Relaxed structures from a DFT study of Ni on Si's site at the C core of the 90° Shockley partial in SiC (F-43m)

They can include metastable forms and reference structures, such as a clean host or a free molecule. Learned potentials proposed many of the starting structures, and made any amorphous part.

The defect in the perfect supercell (C288NiSi287, charge -2, net moment 2 μB), relaxed in r2SCAN:
576
Lattice="16.0065 -15.0911 0 16.0065 15.0911 0 0 0 12.3218" pbc="T T T"
C 16.007 -13.206 0
Si 17.784 -12.577 0
C 12.449 -10.688 0
C 17.784 -10.691 0.001
Si 14.228 -10.062 0
Si 19.563 -10.062 0
C 8.892 -8.174 0
C 14.227 -8.175 0.001
C 19.56 -8.177 0.001
Si 10.671 -7.546 0
Si 16.007 -7.547 0
C 10.671 -5.659 0
C 16.005 -5.66 0.001
C 21.326 -5.66 0.01
Si 7.113 -5.03 0
Si 12.45 -5.031 0
Si 17.786 -5.032 0.001
C 7.114 -3.145 0
C 12.45 -3.145 0
C 17.785 -3.146 0.001
C 23.122 -3.146 0.001
Si 3.555 -2.516 0
Si 8.893 -2.515 0
Si 14.229 -2.516 0
Si 19.569 -2.519 0
C 3.557 -0.63 0
C 8.893 -0.63 0.001
C 14.229 -0.631 0
C 19.564 -0.63 0
C 24.894 -0.615 0.007
C 30.237 -0.629 0
Si 5.335 0 0.001
Si 10.671 0.001 0
Si 16.008 -0.001 0
Si 21.346 -0.004 -0.001
C 5.335 1.884 0.001
C 10.672 1.884 0.001
C 16.007 1.885 0
C 21.342 1.886 0
C 26.677 1.89 0.001
Si 7.114 2.516 0
Si 12.45 2.516 0
Si 17.786 2.514 0
Si 23.122 2.515 0
Si 28.455 2.514 -0.001
C 7.113 4.396 0.001
C 12.45 4.397 0
C 17.786 4.4 0
C 23.12 4.403 0
Si 8.893 5.036 0.001
Si 14.225 5.033 0
Si 19.563 5.029 0
Si 24.899 5.03 0
C 8.89 6.909 0.004
C 14.228 6.916 0
C 19.564 6.916 0
Si 16.002 7.546 0
Si 21.341 7.545 0
Si 10.667 7.56 0.002
C 16.009 9.431 -0.001
C 21.343 9.432 0
Si 17.782 10.059 -0.001
C 17.786 11.946 0
Si 16.004 15.088 0
C 10.708 9.391 0.078
Si 15.116 -12.578 1.54
C 15.116 -10.691 1.541
C 20.452 -10.691 1.541
Si 11.56 -10.062 1.54
Si 16.895 -10.062 1.54
C 11.559 -8.174 1.54
C 16.894 -8.176 1.541
C 22.23 -8.176 1.541
Si 8.003 -7.546 1.54
Si 13.338 -7.547 1.541
Si 18.675 -7.546 1.541
C 8.004 -5.659 1.54
C 13.338 -5.66 1.541
C 18.668 -5.66 1.544
C 24.007 -5.661 1.545
Si 9.782 -5.03 1.54
Si 15.118 -5.032 1.541
Si 20.451 -5.033 1.541
Si 25.796 -5.041 1.527
C 4.447 -3.145 1.54
C 9.782 -3.145 1.54
C 15.117 -3.146 1.541
C 20.452 -3.144 1.542
C 25.787 -3.145 1.538
Si 6.224 -2.515 1.54
Si 11.561 -2.516 1.54
Si 16.898 -2.517 1.54
Si 22.239 -2.521 1.535
Si 27.562 -2.523 1.533
C 0.89 -0.63 1.54
C 6.225 -0.63 1.541
C 11.561 -0.631 1.541
C 16.896 -0.631 1.54
C 22.231 -0.629 1.541
C 27.566 -0.63 1.539
Si 2.667 -0.001 1.54
Si 8.004 0 1.541
Si 13.34 -0.001 1.54
Si 18.677 -0.002 1.54
Si 24.011 0.001 1.539
Si 29.342 -0.005 1.538
C 2.668 1.885 1.54
C 8.004 1.884 1.541
C 13.34 1.883 1.541
C 18.675 1.885 1.54
C 24.007 1.892 1.543
C 29.345 1.886 1.54
Si 4.446 2.515 1.54
Si 9.783 2.516 1.541
Si 15.118 2.515 1.54
Si 20.454 2.513 1.54
Si 25.788 2.514 1.54
C 9.783 4.396 1.542
C 15.118 4.399 1.54
C 20.453 4.401 1.54
C 25.788 4.403 1.541
Si 6.227 5.033 1.539
Si 11.563 5.027 1.544
Si 16.895 5.03 1.54
Si 22.231 5.03 1.54
C 11.566 6.898 1.546
C 16.897 6.916 1.54
C 22.231 6.918 1.54
Si 8.008 7.549 1.536
Si 13.334 7.546 1.541
Si 18.673 7.545 1.54
C 13.351 9.431 1.545
C 18.676 9.431 1.54
Si 15.116 10.058 1.542
Si 20.452 10.06 1.54
C 15.119 11.946 1.54
Si 16.893 12.574 1.54
C 16.006 -13.206 3.08
Si 17.784 -12.577 3.08
C 12.448 -10.69 3.08
C 17.784 -10.691 3.081
Si 14.227 -10.063 3.081
Si 19.565 -10.06 3.081
C 8.892 -8.174 3.08
C 14.227 -8.175 3.081
C 19.563 -8.175 3.081
Si 10.67 -7.546 3.081
Si 16.006 -7.547 3.081
Si 21.345 -7.545 3.079
C 10.67 -5.66 3.081
C 16.003 -5.66 3.082
C 21.339 -5.66 3.083
Si 7.114 -5.03 3.08
Si 12.449 -5.031 3.081
Si 17.784 -5.032 3.082
Si 23.125 -5.034 3.078
C 7.115 -3.144 3.081
C 12.45 -3.146 3.081
C 17.784 -3.145 3.081
C 23.12 -3.145 3.081
C 28.456 -3.146 3.079
Si 3.556 -2.516 3.08
Si 8.893 -2.515 3.081
Si 14.229 -2.517 3.081
Si 19.567 -2.517 3.08
Si 24.902 -2.521 3.073
C 3.558 -0.629 3.081
C 8.893 -0.63 3.081
C 14.229 -0.632 3.08
C 19.563 -0.629 3.081
C 24.897 -0.628 3.08
C 30.234 -0.63 3.08
Si 5.335 0 3.081
Si 10.672 0 3.081
Si 16.008 -0.001 3.08
Si 21.344 -0.003 3.08
Si 26.676 -0.005 3.078
C 5.336 1.886 3.081
C 10.672 1.883 3.082
C 16.007 1.884 3.08
C 21.341 1.886 3.081
C 26.677 1.886 3.08
Si 7.115 2.517 3.081
Si 12.451 2.513 3.082
Si 17.785 2.514 3.08
Si 23.12 2.516 3.081
Si 28.454 2.512 3.08
C 7.115 4.401 3.081
C 12.453 4.392 3.084
C 17.786 4.4 3.08
C 23.119 4.404 3.081
Si 8.895 5.034 3.08
Si 14.227 5.03 3.081
Si 19.563 5.03 3.08
Si 24.898 5.03 3.08
C 8.894 6.916 3.082
C 14.231 6.913 3.081
C 19.564 6.916 3.08
Si 10.675 7.547 3.078
Si 16.005 7.545 3.081
Si 21.341 7.546 3.08
C 10.671 9.432 3.091
C 16.013 9.431 3.082
C 21.343 9.432 3.08
Si 12.447 10.055 3.078
Si 17.785 10.059 3.081
C 17.787 11.946 3.08
Si 14.224 12.571 3.078
Si 16.004 15.088 3.08
Si 15.116 -12.579 4.621
C 15.117 -10.691 4.621
C 20.453 -10.69 4.621
Si 11.559 -10.063 4.621
Si 16.896 -10.062 4.621
C 11.559 -8.175 4.621
C 16.895 -8.175 4.621
C 22.232 -8.175 4.622
Si 8.002 -7.545 4.621
Si 13.338 -7.547 4.621
Si 18.676 -7.546 4.622
C 8.003 -5.659 4.621
C 13.337 -5.66 4.621
C 18.672 -5.66 4.622
C 24.008 -5.659 4.622
Si 9.781 -5.031 4.621
Si 15.116 -5.032 4.621
Si 20.456 -5.032 4.622
Si 25.792 -5.034 4.621
C 4.448 -3.144 4.621
C 9.782 -3.145 4.621
C 15.117 -3.146 4.621
C 20.452 -3.144 4.621
C 25.786 -3.143 4.619
Si 6.225 -2.515 4.621
Si 11.561 -2.516 4.621
Si 16.897 -2.517 4.621
Si 22.235 -2.519 4.621
Si 27.565 -2.521 4.62
C 0.889 -0.63 4.621
C 6.226 -0.629 4.621
C 11.561 -0.631 4.621
C 16.896 -0.63 4.621
C 22.23 -0.629 4.62
C 27.566 -0.63 4.62
Si 2.667 -0.001 4.621
Si 8.004 0.001 4.621
Si 13.341 -0.003 4.621
Si 18.676 -0.002 4.621
Si 24.011 -0.003 4.62
Si 29.343 -0.004 4.62
C 2.668 1.886 4.621
C 8.004 1.885 4.621
C 13.341 1.88 4.622
C 18.674 1.886 4.621
C 24.008 1.888 4.62
C 29.345 1.885 4.62
Si 4.447 2.516 4.621
Si 9.783 2.517 4.622
Si 15.118 2.514 4.621
Si 20.453 2.514 4.621
Si 25.788 2.512 4.62
C 9.783 4.4 4.622
C 15.12 4.398 4.621
C 20.452 4.402 4.62
C 25.787 4.402 4.62
Si 6.227 5.032 4.621
Si 11.563 5.03 4.622
Si 16.896 5.029 4.621
Si 22.23 5.031 4.62
C 11.563 6.912 4.622
C 16.899 6.915 4.621
C 22.231 6.918 4.62
Si 8.008 7.548 4.622
Si 13.339 7.544 4.621
Si 18.674 7.545 4.62
C 13.342 9.43 4.62
C 18.679 9.431 4.62
Si 15.117 10.057 4.62
Si 20.454 10.061 4.62
C 15.118 11.946 4.62
Si 16.894 12.574 4.62
C 16.006 -13.206 6.161
Si 17.784 -12.577 6.161
C 12.449 -10.69 6.161
C 17.785 -10.69 6.161
Si 14.227 -10.062 6.161
Si 19.565 -10.06 6.162
C 8.892 -8.174 6.161
C 14.227 -8.175 6.161
C 19.563 -8.175 6.162
Si 10.67 -7.546 6.161
Si 16.006 -7.547 6.161
Si 21.346 -7.544 6.164
C 10.67 -5.66 6.161
C 16.004 -5.66 6.161
C 21.341 -5.659 6.161
Si 7.114 -5.03 6.161
Si 12.449 -5.031 6.161
Si 17.785 -5.032 6.161
Si 23.126 -5.033 6.168
C 7.115 -3.144 6.161
C 12.45 -3.146 6.162
C 17.784 -3.145 6.161
C 23.12 -3.144 6.161
C 28.456 -3.146 6.16
Si 3.556 -2.516 6.161
Si 8.893 -2.515 6.161
Si 14.229 -2.517 6.162
Si 19.567 -2.517 6.162
Si 24.902 -2.519 6.164
C 3.558 -0.629 6.161
C 8.893 -0.63 6.161
C 14.229 -0.632 6.162
C 19.563 -0.629 6.16
C 24.897 -0.627 6.159
C 30.234 -0.63 6.161
Si 5.335 0.001 6.161
Si 10.672 0 6.161
Si 16.008 -0.001 6.162
Si 21.344 -0.003 6.161
Si 26.676 -0.004 6.162
C 5.336 1.886 6.161
C 10.672 1.883 6.161
C 16.007 1.884 6.162
C 21.342 1.887 6.16
C 26.677 1.887 6.16
Si 7.115 2.517 6.162
Si 12.451 2.513 6.161
Si 17.786 2.514 6.161
Si 23.12 2.516 6.159
Si 28.454 2.512 6.161
C 7.115 4.401 6.162
C 12.453 4.393 6.16
C 17.786 4.4 6.161
C 23.119 4.404 6.16
Si 8.895 5.034 6.164
Si 14.227 5.03 6.161
Si 19.563 5.03 6.161
Si 24.898 5.03 6.161
C 8.893 6.916 6.163
C 14.231 6.913 6.16
C 19.564 6.916 6.161
Si 10.674 7.548 6.165
Si 16.005 7.545 6.16
Si 21.341 7.546 6.161
C 10.67 9.431 6.151
C 16.014 9.431 6.158
C 21.343 9.432 6.161
Si 12.447 10.055 6.164
Si 17.786 10.06 6.16
C 17.787 11.947 6.16
Si 14.225 12.571 6.162
Si 16.004 15.089 6.161
Si 15.116 -12.578 7.702
C 15.116 -10.69 7.701
C 20.453 -10.691 7.702
Si 11.56 -10.062 7.701
Si 16.895 -10.062 7.702
C 11.559 -8.174 7.701
C 16.894 -8.176 7.701
C 22.232 -8.175 7.702
Si 8.003 -7.546 7.701
Si 13.338 -7.547 7.701
Si 18.675 -7.546 7.702
C 8.004 -5.659 7.701
C 13.338 -5.66 7.702
C 18.669 -5.66 7.699
C 24.01 -5.658 7.703
Si 9.782 -5.03 7.702
Si 15.118 -5.032 7.702
Si 20.453 -5.033 7.703
Si 25.8 -5.035 7.716
C 4.447 -3.144 7.701
C 9.782 -3.145 7.702
C 15.117 -3.146 7.702
C 20.452 -3.144 7.7
C 25.788 -3.14 7.697
Si 6.224 -2.515 7.701
Si 11.561 -2.516 7.702
Si 16.898 -2.517 7.702
Si 22.239 -2.521 7.707
Si 27.564 -2.521 7.705
C 0.891 -0.629 7.701
C 6.225 -0.63 7.701
C 11.561 -0.631 7.702
C 16.896 -0.631 7.702
C 22.23 -0.628 7.699
C 27.566 -0.628 7.701
Si 2.667 -0.001 7.701
Si 8.004 0.001 7.701
Si 13.34 -0.001 7.702
Si 18.677 -0.002 7.702
Si 24.009 0.003 7.699
Si 29.342 -0.004 7.703
C 2.668 1.886 7.701
C 8.004 1.884 7.701
C 13.34 1.883 7.702
C 18.675 1.885 7.702
C 24.007 1.893 7.697
C 29.345 1.886 7.701
Si 4.447 2.516 7.702
Si 9.783 2.517 7.702
Si 15.118 2.515 7.702
Si 20.454 2.513 7.701
Si 25.788 2.514 7.701
C 9.783 4.398 7.702
C 15.118 4.4 7.702
C 20.453 4.401 7.701
C 25.788 4.403 7.7
Si 6.228 5.034 7.704
Si 11.563 5.03 7.7
Si 16.895 5.03 7.702
Si 22.231 5.03 7.701
C 11.564 6.903 7.698
C 16.897 6.916 7.702
C 22.231 6.918 7.701
Si 13.335 7.547 7.702
Si 18.673 7.545 7.701
Si 8.009 7.551 7.709
C 13.354 9.431 7.695
C 18.676 9.431 7.701
Si 15.118 10.058 7.698
Si 20.452 10.06 7.701
C 15.12 11.947 7.7
Si 16.894 12.574 7.701
C 16.007 -13.205 9.241
Si 17.784 -12.577 9.242
C 12.449 -10.688 9.241
C 17.784 -10.691 9.242
Si 14.228 -10.062 9.242
Si 19.564 -10.061 9.243
C 8.892 -8.173 9.241
C 14.227 -8.175 9.242
C 19.56 -8.177 9.241
Si 10.671 -7.546 9.242
Si 16.007 -7.546 9.242
Si 21.345 -7.545 9.246
C 10.671 -5.659 9.242
C 16.005 -5.66 9.242
C 21.33 -5.66 9.235
Si 7.114 -5.03 9.242
Si 12.45 -5.031 9.242
Si 17.786 -5.033 9.242
C 7.114 -3.144 9.242
C 12.45 -3.145 9.242
C 17.785 -3.145 9.242
C 23.123 -3.144 9.24
C 28.46 -3.14 9.239
Si 3.555 -2.516 9.242
Si 8.893 -2.515 9.242
Si 14.229 -2.516 9.242
Si 19.569 -2.519 9.243
C 3.557 -0.63 9.241
C 8.893 -0.63 9.242
C 14.229 -0.631 9.242
C 19.564 -0.63 9.242
C 24.892 -0.613 9.231
C 30.237 -0.628 9.241
Si 5.335 0 9.241
Si 10.671 0.001 9.242
Si 16.008 -0.001 9.242
Si 21.346 -0.004 9.242
Si 26.675 -0.003 9.245
C 5.335 1.884 9.242
C 10.672 1.884 9.242
C 16.007 1.885 9.242
C 21.343 1.886 9.241
C 26.678 1.89 9.24
Si 7.115 2.517 9.242
Si 12.45 2.517 9.242
Si 17.786 2.514 9.242
Si 23.122 2.515 9.241
Si 28.455 2.515 9.242
C 7.114 4.397 9.242
C 12.45 4.398 9.242
C 17.786 4.4 9.242
C 23.12 4.403 9.241
Si 8.894 5.038 9.243
Si 14.225 5.033 9.242
Si 19.563 5.03 9.242
Si 24.899 5.03 9.241
C 8.892 6.913 9.244
C 14.228 6.916 9.242
C 19.564 6.916 9.241
Si 16.002 7.546 9.242
Si 21.341 7.545 9.241
Si 10.669 7.566 9.245
C 10.716 9.406 9.166
C 16.009 9.431 9.242
C 21.343 9.432 9.241
Si 12.432 10.057 9.239
Si 17.782 10.059 9.242
C 17.786 11.946 9.241
Si 14.221 12.572 9.241
Si 16.004 15.089 9.241
Si 23.132 -5.039 9.26
Si 24.911 -2.517 9.251
Si 15.117 -12.575 10.781
C 15.118 -10.688 10.782
C 20.448 -10.698 10.783
Si 11.56 -10.062 10.781
Si 16.896 -10.061 10.782
C 11.56 -8.174 10.782
C 16.894 -8.175 10.782
C 22.221 -8.194 10.781
Si 8.003 -7.546 10.782
Si 13.339 -7.546 10.782
Si 18.676 -7.546 10.782
Si 24.01 -7.533 10.787
C 8.004 -5.659 10.782
C 13.338 -5.66 10.782
C 18.671 -5.661 10.782
C 23.918 -5.705 10.79
Si 9.782 -5.03 10.782
Si 15.118 -5.032 10.782
Si 20.457 -5.035 10.783
Ni 25.783 -5.021 10.785
C 4.447 -3.145 10.782
C 9.782 -3.145 10.782
C 15.118 -3.146 10.782
C 20.454 -3.146 10.782
C 25.797 -3.034 10.771
Si 6.224 -2.515 10.782
Si 11.561 -2.515 10.782
Si 16.899 -2.517 10.782
Si 22.242 -2.523 10.781
Si 27.553 -2.518 10.777
C 0.889 -0.631 10.781
C 6.225 -0.63 10.782
C 11.561 -0.63 10.782
C 16.897 -0.63 10.782
C 22.232 -0.63 10.782
C 27.58 -0.612 10.783
Si 2.665 -0.003 10.781
Si 8.004 0.001 10.782
Si 13.34 0 10.782
Si 18.677 -0.003 10.782
Si 24.014 -0.002 10.78
Si 29.346 0.004 10.782
C 2.666 1.883 10.782
C 8.004 1.884 10.782
C 13.34 1.883 10.782
C 18.675 1.885 10.782
C 24.009 1.891 10.781
C 29.35 1.893 10.781
Si 4.444 2.513 10.782
Si 9.783 2.518 10.782
Si 15.117 2.515 10.782
Si 20.455 2.513 10.781
Si 25.788 2.514 10.781
C 9.782 4.399 10.783
C 15.118 4.4 10.782
C 20.453 4.401 10.781
C 25.788 4.404 10.781
Si 6.221 5.027 10.782
Si 11.559 5.038 10.782
Si 16.894 5.03 10.782
Si 22.231 5.03 10.781
C 11.559 6.913 10.783
C 16.896 6.916 10.782
C 22.231 6.917 10.781
Si 18.672 7.545 10.781
Si 13.329 7.55 10.782
C 13.339 9.432 10.781
C 18.676 9.431 10.781
Si 15.108 10.058 10.781
Si 20.452 10.06 10.782
C 15.118 11.946 10.781
Si 16.891 12.573 10.781
Si 21.345 -7.545 12.319
Si 23.128 -5.042 12.311
C 28.457 -3.144 12.319
Si 24.91 -2.52 12.304
Si 26.677 -0.003 12.318
Si 12.428 10.053 12.32
Si 14.219 12.571 12.32
